DFT results

At the DFT-HSE06 level, Mn3Rh (Pm-3m) (ε_biax = +0.75% in the (001) plane) (remark: doubtful: the cell isn't fully relaxed) shows a volume of 13.1 Å³/atom.

According to DFT-r2SCAN, Ag2PbSe2 (P-3m1) has a volume of 24.6 Å³/atom.

At the DFT-r2SCAN level, CaLuNi2As2 (P-3m1) shows a volume of 18.2 Å³/atom.

According to r2SCAN+rVV10, Mo2SSe2Te3W (Cm) (ε_biax = +3% in the (001) plane) has a volume of 24.1 Å³/atom.